{"formula": "second intermediate in the aqueous cleavage of the Ta-O bond of TaO(OH)2-OTaO(OH)2 (a cluster model of Ta2O5) by acetic acid", "case": "3 further explicit waters, etchant at 1 mol/L, a path on which the metal first binds the new group; at this point: with the bond whole and a new group other than water on the metal", "xc": "B3LYP-D4/C-PCM", "Ta-O distance (bond to the leaving group) [Å]": 2.173}